First-principles data

Calculations on the (102) surface of MgCd3Se4 (space group I-42m) with DFT (r2SCAN) yield an ionization potential of 6.11 eV. Calculations on the (100) surface of GeH3Cl (space group Cmc21) with r2SCAN+rVV10 yield an ionization potential of 7.33 eV. With DFT (r2SCAN), we obtain for the ScNb3O9 (1 0 0) surface (space group P2_1/m) an ionization potential of 8.24 eV. With DFT (r2SCAN), we obtain for the CuBeGaSe3 (1 1 0) surface (space group I-42d) an ionization potential of 5.34 eV.